ScRhZn3Cd (R3m) | DFT (PBEsol) (remark: doubtful: the cell and its end members may not have kept one structure) | energy relative to the composition-weighted average of ScRhZn₄ and ScRhCd₄ in their F-43m forms: 38.56 meV per atom
Cd₂RhScZn₂ (Imm2, no. 44) | r2SCAN meta-GGA (remark: doubtful: the cell and its end members may not have kept one structure) | energy relative to the composition-weighted average of ScRhZn₄ and ScRhCd₄ in their F-43m forms: 53.56 meV per atom